Relaxed structures from a DFT study of CH2 adsorbed on Rh(100)

They can include metastable forms and reference structures, such as a clean host or a free molecule. Learned potentials proposed many of the starting structures, and made any amorphous part.

A slab (CH2Rh80), relaxed in rev-vdW-DF2 with the first 48 atoms held:
83
Lattice="10.7803 0 0 0 10.7803 0 0 0 22.5" pbc="T T F"
Rh 0 0 6
Rh 2.695 0 6
Rh 5.39 0 6
Rh 8.085 0 6
Rh 0 2.695 6
Rh 2.695 2.695 6
Rh 5.39 2.695 6
Rh 8.085 2.695 6
Rh 0 5.39 6
Rh 2.695 5.39 6
Rh 5.39 5.39 6
Rh 8.085 5.39 6
Rh 0 8.085 6
Rh 2.695 8.085 6
Rh 5.39 8.085 6
Rh 8.085 8.085 6
Rh 1.347 1.347 7.906
Rh 4.043 1.347 7.906
Rh 6.738 1.347 7.906
Rh 9.433 1.347 7.906
Rh 1.347 4.043 7.906
Rh 4.043 4.043 7.906
Rh 6.738 4.043 7.906
Rh 9.433 4.043 7.906
Rh 1.347 6.738 7.906
Rh 4.043 6.738 7.906
Rh 6.738 6.738 7.906
Rh 9.433 6.738 7.906
Rh 1.347 9.433 7.906
Rh 4.043 9.433 7.906
Rh 6.738 9.433 7.906
Rh 9.433 9.433 7.906
Rh 0 0 9.811
Rh 2.695 0 9.811
Rh 5.39 0 9.811
Rh 8.085 0 9.811
Rh 0 2.695 9.811
Rh 2.695 2.695 9.811
Rh 5.39 2.695 9.811
Rh 8.085 2.695 9.811
Rh 0 5.39 9.811
Rh 2.695 5.39 9.811
Rh 5.39 5.39 9.811
Rh 8.085 5.39 9.811
Rh 0 8.085 9.811
Rh 2.695 8.085 9.811
Rh 5.39 8.085 9.811
Rh 8.085 8.085 9.811
Rh 1.335 1.348 11.741
Rh 4.028 1.348 11.732
Rh 6.728 1.347 11.707
Rh 9.427 1.347 11.733
Rh 1.348 4.042 11.735
Rh 4.047 4.036 11.74
Rh 6.744 4.047 11.73
Rh 9.438 4.048 11.722
Rh 1.348 6.738 11.727
Rh 4.043 6.738 11.733
Rh 6.741 6.738 11.739
Rh 9.432 6.738 11.733
Rh 1.348 9.433 11.735
Rh 4.047 9.439 11.74
Rh 6.744 9.428 11.73
Rh 9.438 9.428 11.722
Rh 8.056 0.01 13.621
Rh 2.679 2.699 13.556
Rh 5.374 2.719 13.599
Rh 8.056 2.686 13.621
Rh 10.765 2.701 13.552
Rh 2.694 5.392 13.556
Rh 5.389 5.402 13.554
Rh 8.093 5.384 13.552
Rh 10.778 5.39 13.554
Rh 2.694 8.083 13.556
Rh 5.389 8.073 13.554
Rh 8.093 8.091 13.552
Rh 10.778 8.086 13.554
Rh 2.679 10.776 13.556
Rh 5.374 10.756 13.599
Rh 10.764 10.775 13.552
C 6.904 1.348 14.701
H 5.671 1.347 14.891
H 7.199 1.348 15.768

A slab (CH2Rh80), relaxed in rev-vdW-DF2 with the first 48 atoms held:
83
Lattice="10.7803 0 0 0 10.7803 0 0 0 22.5" pbc="T T F"
Rh 0 0 6
Rh 2.695 0 6
Rh 5.39 0 6
Rh 8.085 0 6
Rh 0 2.695 6
Rh 2.695 2.695 6
Rh 5.39 2.695 6
Rh 8.085 2.695 6
Rh 0 5.39 6
Rh 2.695 5.39 6
Rh 5.39 5.39 6
Rh 8.085 5.39 6
Rh 0 8.085 6
Rh 2.695 8.085 6
Rh 5.39 8.085 6
Rh 8.085 8.085 6
Rh 1.347 1.347 7.906
Rh 4.043 1.347 7.906
Rh 6.738 1.347 7.906
Rh 9.433 1.347 7.906
Rh 1.347 4.043 7.906
Rh 4.043 4.043 7.906
Rh 6.738 4.043 7.906
Rh 9.433 4.043 7.906
Rh 1.347 6.738 7.906
Rh 4.043 6.738 7.906
Rh 6.738 6.738 7.906
Rh 9.433 6.738 7.906
Rh 1.347 9.433 7.906
Rh 4.043 9.433 7.906
Rh 6.738 9.433 7.906
Rh 9.433 9.433 7.906
Rh 0 0 9.811
Rh 2.695 0 9.811
Rh 5.39 0 9.811
Rh 8.085 0 9.811
Rh 0 2.695 9.811
Rh 2.695 2.695 9.811
Rh 5.39 2.695 9.811
Rh 8.085 2.695 9.811
Rh 0 5.39 9.811
Rh 2.695 5.39 9.811
Rh 5.39 5.39 9.811
Rh 8.085 5.39 9.811
Rh 0 8.085 9.811
Rh 2.695 8.085 9.811
Rh 5.39 8.085 9.811
Rh 8.085 8.085 9.811
Rh 1.348 1.348 11.735
Rh 6.744 1.343 11.73
Rh 9.438 1.342 11.722
Rh 4.047 1.354 11.74
Rh 1.335 4.043 11.741
Rh 4.028 4.043 11.732
Rh 6.728 4.043 11.707
Rh 9.427 4.043 11.733
Rh 1.348 6.737 11.735
Rh 4.047 6.731 11.74
Rh 6.744 6.742 11.73
Rh 9.438 6.743 11.722
Rh 1.348 9.433 11.728
Rh 4.043 9.433 11.733
Rh 6.741 9.433 11.738
Rh 9.432 9.433 11.733
Rh 8.093 0.006 13.552
Rh 10.778 0.001 13.554
Rh 2.679 2.691 13.556
Rh 5.374 2.671 13.598
Rh 8.056 2.706 13.62
Rh 10.764 2.69 13.553
Rh 2.679 5.394 13.556
Rh 5.375 5.414 13.599
Rh 8.056 5.381 13.62
Rh 10.765 5.396 13.552
Rh 2.694 8.087 13.556
Rh 5.389 8.097 13.554
Rh 8.093 8.079 13.552
Rh 10.778 8.085 13.554
Rh 2.694 10.778 13.556
Rh 5.389 10.768 13.554
C 6.902 4.044 14.701
H 5.673 4.042 14.896
H 7.203 4.045 15.767

A slab (CH2Rh80), relaxed in rev-vdW-DF2 with the first 48 atoms held:
83
Lattice="10.7803 0 0 0 10.7803 0 0 0 22.5" pbc="T T F"
Rh 0 0 6
Rh 2.695 0 6
Rh 5.39 0 6
Rh 8.085 0 6
Rh 0 2.695 6
Rh 2.695 2.695 6
Rh 5.39 2.695 6
Rh 8.085 2.695 6
Rh 0 5.39 6
Rh 2.695 5.39 6
Rh 5.39 5.39 6
Rh 8.085 5.39 6
Rh 0 8.085 6
Rh 2.695 8.085 6
Rh 5.39 8.085 6
Rh 8.085 8.085 6
Rh 1.347 1.347 7.906
Rh 4.043 1.347 7.906
Rh 6.738 1.347 7.906
Rh 9.433 1.347 7.906
Rh 1.347 4.043 7.906
Rh 4.043 4.043 7.906
Rh 6.738 4.043 7.906
Rh 9.433 4.043 7.906
Rh 1.347 6.738 7.906
Rh 4.043 6.738 7.906
Rh 6.738 6.738 7.906
Rh 9.433 6.738 7.906
Rh 1.347 9.433 7.906
Rh 4.043 9.433 7.906
Rh 6.738 9.433 7.906
Rh 9.433 9.433 7.906
Rh 0 0 9.811
Rh 2.695 0 9.811
Rh 5.39 0 9.811
Rh 8.085 0 9.811
Rh 0 2.695 9.811
Rh 2.695 2.695 9.811
Rh 5.39 2.695 9.811
Rh 8.085 2.695 9.811
Rh 0 5.39 9.811
Rh 2.695 5.39 9.811
Rh 5.39 5.39 9.811
Rh 8.085 5.39 9.811
Rh 0 8.085 9.811
Rh 2.695 8.085 9.811
Rh 5.39 8.085 9.811
Rh 8.085 8.085 9.811
Rh 1.347 1.347 11.734
Rh 6.738 1.347 11.734
Rh 9.433 1.342 11.741
Rh 4.043 1.35 11.737
Rh 1.345 4.042 11.729
Rh 4.043 4.043 11.731
Rh 6.74 4.042 11.729
Rh 9.433 4.043 11.731
Rh 1.345 6.739 11.729
Rh 4.043 6.738 11.731
Rh 6.74 6.739 11.729
Rh 9.433 6.738 11.731
Rh 1.346 9.433 11.733
Rh 4.043 9.431 11.738
Rh 6.739 9.433 11.734
Rh 9.433 9.438 11.741
Rh 2.687 2.708 13.549
Rh 5.399 2.708 13.549
Rh 2.687 8.073 13.549
Rh 5.398 8.073 13.549
Rh 0.015 0 13.56
Rh 2.717 0.001 13.647
Rh 5.367 0.001 13.647
Rh 8.07 0 13.56
Rh 0 2.695 13.554
Rh 8.086 2.695 13.554
Rh 0.003 5.39 13.554
Rh 2.695 5.391 13.553
Rh 5.39 5.391 13.553
Rh 8.082 5.39 13.554
Rh 0 8.085 13.554
Rh 8.085 8.086 13.554
C 4.042 0.014 15.179
H 4.042 0.938 15.781
H 4.041 9.879 15.793

A slab (CH2Rh80), relaxed in rev-vdW-DF2 with the first 48 atoms held:
83
Lattice="10.7803 0 0 0 10.7803 0 0 0 22.5" pbc="T T F"
Rh 0 0 6
Rh 2.695 0 6
Rh 5.39 0 6
Rh 8.085 0 6
Rh 0 2.695 6
Rh 2.695 2.695 6
Rh 5.39 2.695 6
Rh 8.085 2.695 6
Rh 0 5.39 6
Rh 2.695 5.39 6
Rh 5.39 5.39 6
Rh 8.085 5.39 6
Rh 0 8.085 6
Rh 2.695 8.085 6
Rh 5.39 8.085 6
Rh 8.085 8.085 6
Rh 1.347 1.347 7.906
Rh 4.043 1.347 7.906
Rh 6.738 1.347 7.906
Rh 9.433 1.347 7.906
Rh 1.347 4.043 7.906
Rh 4.043 4.043 7.906
Rh 6.738 4.043 7.906
Rh 9.433 4.043 7.906
Rh 1.347 6.738 7.906
Rh 4.043 6.738 7.906
Rh 6.738 6.738 7.906
Rh 9.433 6.738 7.906
Rh 1.347 9.433 7.906
Rh 4.043 9.433 7.906
Rh 6.738 9.433 7.906
Rh 9.433 9.433 7.906
Rh 0 0 9.811
Rh 2.695 0 9.811
Rh 5.39 0 9.811
Rh 8.085 0 9.811
Rh 0 2.695 9.811
Rh 2.695 2.695 9.811
Rh 5.39 2.695 9.811
Rh 8.085 2.695 9.811
Rh 0 5.39 9.811
Rh 2.695 5.39 9.811
Rh 5.39 5.39 9.811
Rh 8.085 5.39 9.811
Rh 0 8.085 9.811
Rh 2.695 8.085 9.811
Rh 5.39 8.085 9.811
Rh 8.085 8.085 9.811
Rh 1.344 1.344 11.726
Rh 4.039 1.347 11.733
Rh 6.739 1.347 11.727
Rh 9.434 1.347 11.734
Rh 1.339 4.033 11.732
Rh 4.042 4.043 11.703
Rh 6.738 4.047 11.733
Rh 9.429 4.042 11.741
Rh 1.359 6.726 11.748
Rh 4.052 6.746 11.732
Rh 6.742 6.742 11.726
Rh 9.436 6.736 11.735
Rh 1.349 9.429 11.735
Rh 4.043 9.436 11.741
Rh 6.738 9.432 11.734
Rh 9.434 9.432 11.728
Rh 0.002 0.001 13.555
Rh 2.69 0.013 13.554
Rh 8.085 0 13.554
Rh 0.008 2.688 13.555
Rh 2.732 2.716 13.622
Rh 5.397 2.688 13.586
Rh 8.087 2.689 13.552
Rh 2.664 5.421 13.603
Rh 5.369 5.354 13.622
Rh 8.072 5.395 13.554
Rh 10.761 5.39 13.555
Rh 2.695 8.104 13.555
Rh 5.398 8.077 13.555
Rh 8.085 8.083 13.555
Rh 10.777 8.088 13.556
Rh 5.396 10.778 13.552
C 4.031 4.055 14.666
H 3.221 4.856 15.164
H 4.381 3.709 15.664

A slab (CH2Rh80), relaxed in rev-vdW-DF2 with the first 48 atoms held:
83
Lattice="10.7803 0 0 0 10.7803 0 0 0 22.5" pbc="T T F"
Rh 0 0 6
Rh 2.695 0 6
Rh 5.39 0 6
Rh 8.085 0 6
Rh 0 2.695 6
Rh 2.695 2.695 6
Rh 5.39 2.695 6
Rh 8.085 2.695 6
Rh 0 5.39 6
Rh 2.695 5.39 6
Rh 5.39 5.39 6
Rh 8.085 5.39 6
Rh 0 8.085 6
Rh 2.695 8.085 6
Rh 5.39 8.085 6
Rh 8.085 8.085 6
Rh 1.347 1.347 7.906
Rh 4.043 1.347 7.906
Rh 6.738 1.347 7.906
Rh 9.433 1.347 7.906
Rh 1.347 4.043 7.906
Rh 4.043 4.043 7.906
Rh 6.738 4.043 7.906
Rh 9.433 4.043 7.906
Rh 1.347 6.738 7.906
Rh 4.043 6.738 7.906
Rh 6.738 6.738 7.906
Rh 9.433 6.738 7.906
Rh 1.347 9.433 7.906
Rh 4.043 9.433 7.906
Rh 6.738 9.433 7.906
Rh 9.433 9.433 7.906
Rh 0 0 9.811
Rh 2.695 0 9.811
Rh 5.39 0 9.811
Rh 8.085 0 9.811
Rh 0 2.695 9.811
Rh 2.695 2.695 9.811
Rh 5.39 2.695 9.811
Rh 8.085 2.695 9.811
Rh 0 5.39 9.811
Rh 2.695 5.39 9.811
Rh 5.39 5.39 9.811
Rh 8.085 5.39 9.811
Rh 0 8.085 9.811
Rh 2.695 8.085 9.811
Rh 5.39 8.085 9.811
Rh 8.085 8.085 9.811
Rh 1.342 1.344 11.739
Rh 4.043 1.347 11.733
Rh 6.744 1.344 11.74
Rh 9.433 1.362 11.732
Rh 1.347 4.042 11.735
Rh 4.043 4.042 11.728
Rh 6.738 4.042 11.735
Rh 9.433 4.055 11.741
Rh 1.353 6.733 11.723
Rh 4.043 6.739 11.733
Rh 6.733 6.733 11.723
Rh 9.433 6.743 11.733
Rh 1.352 9.427 11.73
Rh 4.043 9.43 11.738
Rh 6.734 9.427 11.73
Rh 9.433 9.443 11.706
Rh 0.023 0.016 13.599
Rh 2.707 0.002 13.554
Rh 5.378 0.002 13.554
Rh 8.062 0.016 13.599
Rh 0.004 2.711 13.555
Rh 2.697 2.696 13.556
Rh 5.388 2.696 13.556
Rh 8.081 2.711 13.555
Rh 0.006 5.405 13.553
Rh 2.695 5.393 13.554
Rh 5.391 5.392 13.554
Rh 8.08 5.406 13.553
Rh 2.689 8.078 13.552
Rh 5.396 8.078 13.552
Rh 8.095 8.115 13.619
Rh 10.771 8.114 13.619
C 9.433 9.272 14.7
H 9.432 10.499 14.902
H 9.434 8.965 15.764
